InGaAl2P4 (R3m), Se substituting for P (next to 3 Al and 1 Ga), 1 in 16 | DFT-PBEsol | calculated largest energy gap near the Fermi level: 0.794 eV | calculated gap between the highest occupied and lowest unoccupied levels: 0.000 eV
monoclinic Sc4SeS3Te2 (Cm, no. 8) | TM (remark: doubtful: it includes the strain energy of another functional's geometry) | energy of mixing ΔE_mix (reference states: Sc2Se2Te and Sc2S2Te, both in space group R3m): 5.831 meV per atom
monoclinic Ni3GeS2Se2 (C2, no. 5), substitutional Cu on the Ni site (site 2 of 2), 1 in every 12 substituted | DFT-HSE06 (remark: doubtful: it includes the strain energy of another functional's geometry) | ΔE_sub: -0.15 eV
rhombohedral ZrSeHI (R3m, no. 160), isolated sheet, 2-layer slab | r²SCAN+D3(BJ) | thickness between the outermost atoms: 11.01 angstrom | mean interlayer spacing ⟨d⟩: 7.188 angstrom
Sr4ZnIn3 (P4/mmm) | SOGGA | density of states within about 0.2 eV of the Fermi energy: 0.675 states/eV per atom
monoclinic Hf3PTe3 (P21/m, no. 11) | DFT-PBEsol | compression modulus: 66 GPa
monoclinic MgNa4Si2Se6 (C2, no. 5) | rVV10 | calculated largest energy gap near the Fermi level: 2.747 eV | calculated gap between the highest occupied and lowest unoccupied levels: 2.747 eV [lab value: band gap = 2.85 eV (monoclinic)]
PdPt3Te5Se3 (R3) | HLE17 | calculated band-gap energy: 0.00 eV
Cr3Si-type Nb3Si, substitutional Cr on the Si site, 1 in every 8 substituted | DFT-r2SCAN | ΔE_sub: 1.80 eV
(11-20) trigonal Cd3MgSTe3 surface (P3m1, no. 156), 8.9 Å thick | DFT (LDA) (remark: doubtful: it includes the strain energy of another functional's geometry) | surface formation energy: 0.38 J m-2
CoCuAu4Sn8 (P-1) | DFT-r2SCAN | ΔEf: -0.07 eV/atom
rhombohedral ordered Ga0.75Al0.25As (R3m, no. 160) | r²SCAN+rVV10 | calculated largest energy gap near the Fermi level: 1.118 eV | calculated gap between the highest occupied and lowest unoccupied levels: 1.118 eV [lab value: Ga0.75Al0.25As (alloy, F-43m): band gap = 1.81 eV (film, 300 K, direct, reflectivity)]
hexagonal Sn2Zn3Au2 (P63/mmc, no. 194), substitutional Ga on the Au site (11-fold site), 1 in every 12 substituted | DFT-HSE06 | density of states within about 0.4 eV of the Fermi energy: 0.288 states/eV per atom
(010) monoclinic Cs2NH5 surface (Cm, no. 8), 8.8 Å thick | DFT-r2SCAN | electron affinity: 0.31 eV
monoclinic ordered NiGe0.5Si0.5 (P21/m, no. 11) | DFT-r2SCAN | smallest interatomic separation: 2.263 angstrom
Au5In5Sn2Bi3 (R3m) | r²SCAN+SOC | ΔEf: -0.12 eV/atom
Y5Rh2Pd (Fmmm), neutral N interstitial, 32-atom cell | r²SCAN+SOC | density of states within about 0.4 eV of the Fermi energy: 0.722 states/eV per atom
hexagonal Sn3La5O (P63/mcm, no. 193), substitutional Si on the Sn site, 1 in every 12 substituted | DFT-HSE06 | density of states within about 0.4 eV of the Fermi energy: 0.408 states/eV per atom
USb (Pm-3m), P substituting for Sb, 1 in 16 | DFT-PBEsol | unit-cell edge length a: 3.648 angstrom | ⟨d⟩ from the doped site to its 8 NNs: 3.017 angstrom | relative change in volume per atom: -1.468 %
monoclinic Mo2Ba4SO7 (C2/m, no. 12) | DFT-PBEsol | ΔEf: -2.30 eV/atom
Zr3Ni4Si2 (P-62m), (10-10) surface, 16.3 Å film | DFT-HSE06 (remark: doubtful: it includes the strain energy of another functional's geometry) | surface formation energy: 2.34 J m-2
monoclinic W7TaAs8 (Cm, no. 8) | DFT-PBEsol | volume per atom: 16.2 Å³/atom
(11-20) hexagonal SnInSb surface (P63mc, no. 186), 8.5 Å thick | SOGGA | E_vac − EF: 4.05 eV
Zr2BTe (P63/mmc), (11-20) surface, 3.6 Å film | DFT-HSE06 | density of states within about 0.2 eV of the Fermi energy: 0.304 states/eV per atom
orthorhombic Pt2Ir4Mo5W (Pmm2, no. 25), neutral Pt antisite on the Mo site (site 3 of 5), supercell of 48 atoms | MS-B86bl | density of states within about 0.4 eV of the Fermi energy: 0.594 states/eV per atom
(110) MnP-type palladium monosilicide surface, 7.3 Å thick | DFT-HSE06 (remark: doubtful: it includes the strain energy of another functional's geometry) | surface formation energy: 1.38 J m-2
orthorhombic Al3GaIn2Sb6 (Pmm2, no. 25), substitutional Ge on the Al site (site 1 of 2), 1 in every 6 substituted | DFT-r2SCAN | unit-cell edge length a: 4.462 angstrom | lattice parameter b: 13.42 angstrom | unit-cell parameter c: 6.297 angstrom | ⟨d⟩ from the doped site to its 4 NNs: 2.748 angstrom | relative change in volume per atom: 0.915 %
TaMo6 (R-3), Pb substituting for Ta, 1 in 5 | optB88-vdW | density of states within about 0.4 eV of the Fermi energy: 0.618 states/eV per atom
Cu2MnGeSe4 (I-42m), neutral O interstitial, 32-atom cell | PBEsol+DMFT | maximum dynamically screened moment of a d shell in the paramagnetic state: 4.551 Bohr magnetons | max. instantaneous d moment: 4.592 Bohr magnetons
cubic ordered Si0.5Sn0.375Ge0.125 (P-43m, no. 215), substitutional C on the Ge site, 1 in every 4 substituted | DFT-r2SCAN | density of states within about 0.4 eV of the Fermi energy: 0.046 states/eV per atom
tetragonal HgCd2S2Se (I-4m2, no. 119), neutral Hg antisite on the Cd site, supercell of 30 atoms | PBEsol0 | calculated largest energy gap near the Fermi level: 1.831 eV | calculated gap between the highest occupied and lowest unoccupied levels: 1.831 eV
Ba4Sr5Ir (I4/mmm), neutral Ba vacancy, 30-atom cell, from the pure elements | r²SCAN+SOC (remark: doubtful: it includes the strain energy of another functional's geometry) | E_f: 1.02 eV